Q: What does PBEsol ΔSCF on r2SCAN geometries give for an N atom (bonded to 6 Ti at 2.04 to 2.10 Å; 3.0 Å from the defect's centre; 1.1 Å into the electrode from the electrode's outer plane that the polarization points towards) at O on N's site (1.1 Å into the electrode from the electrode's outer plane that the polarization points towards) in a stack of orthorhombic Hf0.5Zr0.5O2 between TiN(111) electrodes with 5.6 more O per nm² (remark: atoms' shifts narrowly missed their lab check; one small model of the interface; the oxide has a head-to-head domain wall)?
A: The N 1s core-electron binding energy (CEBE) from the Fermi level, with one-line calibration to experiment is 398.00 eV, the N 1s XPS chemical shift from the mean line of the electrode interior in the defect-free stack is 0.76 eV, the ΔE_init(N 1s) relative to the mean binding energy inside the electrode of the defect-free cell is 0.58 eV and the final-state (FS) part of the nitrogen 1s photoemission shift from the average line inside the electrode before the defect is introduced is 0.18 eV.

Q: What does ωB97M-V//ωB97X-D3(BJ) give for the Ni(dmap)2 + H → Ni(CH3N(CH2)CH2CH(CH3)O)(dmap) + H2 abstraction channel in the gas phase (dmap: 1-dimethylamino-2-propoxide) (remark: spin-contaminated)?
A: The κ_Eckart (highest TS, 100 °C) is 3.8, the κ_Eckart (highest TS, 200 °C) is 2.2, the κ_Eckart (highest TS, 300 °C) is 1.7 and the κ_Eckart (highest TS, 400 °C) is 1.5.

Q: What does transition-state theory on optB88-vdW//r2SCAN+rVV10 give for the reaction Mo(CO)6 → Mo(CO)5* + CO at a full inhibitor layer of methanesulfonic acid (bound by MeSO3H + OH* → CH3SO3* + H2O; 3.6 per nm²), less one molecule per cell, on non-crystalline Al2O3 with 7.2 surface OH groups per square nanometer (supercell area 1.11 nm², p_gas = 10 Pa) (remark: not checked against measurements; from a constrained structure, not a true saddle; one patch of a glass that a learned potential made; the slab has a lower form; with estimated vibrations)?
A: The log k (base 10, k in s⁻¹) for the surface reaction from the adsorbed state at 250 °C is -3.9.

Q: What does CCSD(T)//ωB97X-D3(BJ) give for the gas-phase dissociation SH(NEt2) → S(NEt2) + H (remark: not checked against measurements)?
A: The BDE at 0 K is 2.92 eV.

Q: What does HSE06 + a hydrogenic model with r2SCAN's band mass give for C incorporated on the As sublattice in ordered In0.75Al0.25As [#215] (chemically ordered alloy) (remark: spin-orbit coupling matters here, and is left out; not checked against measurements)?
A: The trap level Et − Ev (0/1−) is 0.04 eV and the trap depth Ec − Et (0/1−) is 0.99 eV.

Task: estimate the DFT (r2SCAN) result for a complex of C incorporated on the O sublattice and Ti incorporated on the Hf sublattice in ferroelectric orthorhombic HfO2 (most stable configuration of each charge state) (remark: the pair may not be bound; the supercell may bias an open shell's anisotropy; not checked against measurements).
Answer: lowest of the three principal elastic dipole components, charge -3, Fermi level pinned to the VBM (positive = lattice dilation) 7.3 eV, second-largest principal value of the elastic dipole tensor Pij at q = -3 with the Fermi level at the valence band edge (positive sign for expansion) 17.3 eV and largest elastic dipole eigenvalue at charge -3, Fermi energy at the valence-band maximum (positive if the lattice expands) 21.1 eV

Q: What does hybrid DFT (HSE06) give for Mg on Sn's site in rutile SnO2 [P42/mnm] (charge -1, spin 1/2, about Cs symmetry, nucleus: Sn with 6 O at 2.01 to 2.14 Å, 2.14 Å from the atom with the most spin)?
A: The Voronoi spin population of the atom is -0.006 electrons, the site-projected net spin of s character (PAW sphere) is -0.003 electrons, the site-projected net spin of p character (PAW sphere) is -0.007 electrons, the Nd↑ − Nd↓ in the atom's PAW sphere is -0.002 electrons and the f component of the site's PAW-sphere spin magnetisation is 0.001 electrons.

Task: estimate the HSE06 + Boltzmann transport with a constant mean free path result for KNb4O5F [P4/mmm] (r2SCAN structure) (remark: not checked against measurements).
Answer: orbital contribution to the transverse MR ratio (3-axis avg., B·λ = 100 T·nm) 0.42 %, orbital contribution to the transverse MR ratio (3-axis avg., B·λ = 1000 T·nm) 31 %, longitudinal orbital magnetoresistance Δρ/ρ at Bℓ = 100 T nm, averaged over three axes 0.025 % and longitudinal orbital magnetoresistance Δρ/ρ at Bℓ = 1000 T nm, averaged over three axes 0.67 %

Task: estimate the PBE0-D3(BJ) result for the gas-phase reaction WOBr4 + H2 → W(O)HBr3 + HBr (remark: not checked against measurements).
Answer: enthalpy of activation, ΔH‡, at T = 298 K for a single step, with separated reactants as the zero of enthalpy 96.5 kJ mol⁻¹ and activation entropy ΔS‡ at 298 K and 1 bar, elementary step, referenced to the isolated reactants -116 J/(mol K)

Task: estimate the DFT (r2SCAN) result for an additional ruthenium atom in the amorphous Ta2N matrix (relaxed from the largest voids, site-averaged) (remark: a learned potential made the glass).
Answer: Bader charge of Ru at rest -1.00 e, V_Bader(Ru) at the energy minimum 18.5 Å^3, magnetic moment of Ru at rest 0.0 Bohr magnetons and equilibrium distance between Ru and the closest atom 2.24 Å

Q: What does rev-vdW-DF2 give for the TaCl adsorbate on an ε-TaN(10-11) slab with N termination (remark: this method missed its lab check)?
A: The formation energy relative to Ta(s), HCl(g) and H2(g) is -1.39 eV.

Task: estimate the HSE06 on r2SCAN geometries result for an O atom (bonded to 1 In and 3 Zn; 3.40 Å from the defect) at an O vacancy (charge +2; the missing O was bonded to 2 In and 2 Zn; nearest metals In at 2.2 Å, Zn at 2.5 Å, Zn at 2.5 Å, In at 2.7 Å and In at 3.2 Å) in amorphous InZnO_x (In/Zn = 1/3) (remark: such values missed their lab check; a learned potential made the glass).
Answer: ¹⁷O QCC (C_Q) 4.21 MHz

Task: estimate the PBE0-D3(BJ)/SMD//B3LYP-D4 result for Si(SiH3)F2-SiH3 + HF2⁻ + NH4⁺ (aqueous Si–Si cleavage, Si cluster model) (reactants plus 3 explicit H2O, preformed etchant complex conc. 1 M, associative mechanism) (remark: this method missed its lab check; in ωB97M-V/SMD it lies below a neighboring minimum, so is no barrier from that side).
Answer: ΔG_TS4 relative to the sum of the isolated reactants (transfer of 2 H, T = 25 °C) 38.1 kJ mol⁻¹

Task: estimate the transition-state theory on optB88-vdW//r2SCAN+rVV10 result for the reaction Si-H* + Si2H6 → Si-SiH2(SiH3)* + H2 on H-terminated Si(110) (one H per top-layer Si atom) (supercell area 1.25 nm², p_gas = 10 Pa) (remark: r2SCAN+rVV10 missed its lab check on sticking probabilities; with estimated vibrations).
Answer: log10 of the net rate per site in s⁻¹ at 150 °C, ignoring competing reactions -25.5, log10 of the net rate per site in s⁻¹ at 250 °C, ignoring competing reactions -20.3, log10 of the net rate per site in s⁻¹ at 350 °C, ignoring competing reactions -16.8 and log10 of the net rate per site in s⁻¹ at 450 °C, ignoring competing reactions -14.3

Task: estimate the harmonic transition-state theory on optB88-vdW//rev-vdW-DF2 result for breakdown of Co(PF3)2 already adsorbed on Al/Co-terminated CoAl(110) into Co(PF3)* and PF3* (remark: the same calculation in rev-vdW-DF2 missed its lab check on barriers; an earlier saddle may be higher; the saddle is mainly another motion than the bond's breaking).
Answer: log10 of the forward rate constant in s⁻¹ at 200 °C 9.9, log10 of the forward rate constant in s⁻¹ at 300 °C 10.4, log10 of the forward rate constant in s⁻¹ at 400 °C 10.7 and log10 of the backward rate constant in site⁻¹ s⁻¹ at 300 °C and unit coverages 7.5

Q: What does one-shot HSE06 on r2SCAN+rVV10 orbitals and geometries give for a free-standing β-Ga2O3 (100) slab (C2/m phase) with 6 cation layers (indexed on a 12.2 × 3.0 × 5.8 Å cell, 2×1 cell, with 1 × (3 O replaced by 2 N) on each face per 35 Å² cell) (remark: not checked against measurements; the k-mesh can miss a band edge)?
A: The average bulk-based EA of the two surfaces is 4.81 eV.